| crystal | system | theory | remark | result |
|---|---|---|---|---|
| polar orthorhombic (Pca21) Hf0.5Zr0.5O2 with Y on 6.25% of the cation sites and P on 6.25% of the cation sites | stress-free, one quasi-random Hf14Zr14Y2P2O64 cell | PBEsol | not checked against measurements | a-axis lattice constant 5.283 angstrom; lattice constant b 5.045 angstrom; lattice constant c 5.084 angstrom |
| layered hexagonal (held flat) AlN with Mg on 6.25% of the cation sites and W on 2.08% of the cation sites | stress-free, one quasi-random Al44Mg3WN48 cell | r2SCAN | not checked against measurements | a-axis lattice constant 3.314 angstrom; lattice constant c 4.163 angstrom |
| (Mg, Ge)-codoped AlN in the rocksalt structure (16.7% and 16.7% of cation sites, respectively) | stress-free, one quasi-random Al32Mg8Ge8N48 cell | LDA | not checked against measurements | a-axis lattice constant 4.073 angstrom |
| layered hexagonal (held flat) GaN with Lu on 33.3% of the cation sites | clamped to the wurtzite phase's (0001) plane at +2% biaxial strain, one quasi-random Ga32Lu16N48 cell | PBEsol | not checked against measurements | a-axis lattice constant 3.426 angstrom; lattice constant c 4.828 angstrom |
| rock salt ZnO with Na on 16.7% of the cation sites and In on 16.7% of the cation sites | stress-free, one quasi-random Zn32Na8In8O48 cell | r2SCAN+rVV10 | not checked against measurements | a-axis lattice constant 4.361 angstrom |
| (Li, Si)-codoped GaN in the rocksalt structure (4.17% and 8.33% of cation sites, respectively) | stress-free, one quasi-random Ga42Si4Li2N48 cell | LDA | not checked against measurements | a-axis lattice constant 4.164 angstrom |
| layered hexagonal phase of AlN containing boron at 4.17% and lanthanum at 4.17% of the cation sites, constrained to stay flat | stress-free, one quasi-random Al44B2La2N48 cell | r2SCAN+rVV10 | not checked against measurements | a-axis lattice constant 3.320 angstrom; lattice constant c 4.250 angstrom |
| layered hexagonal phase of AlN containing calcium at 16.7% and hafnium at 16.7% of the cation sites, constrained to stay flat | clamped to the wurtzite phase's (0001) plane at 0% biaxial strain, one quasi-random Al32Ca8Hf8N48 cell | r2SCAN | not checked against measurements | a-axis lattice constant 3.302 angstrom; lattice constant c 4.674 angstrom |